First-principles data

According to HSE06+BSE, thortveitite-type In2Si2O7 (-1.5% biaxial strain in the (010) plane) has a refractive index at 589 nm with excitons of 1.851. According to MACE-MPA-0 (machine-learned potential), InGa4N3Sb2 (space group Imm2, no. 44) has a volume of 20 Å³ per atom.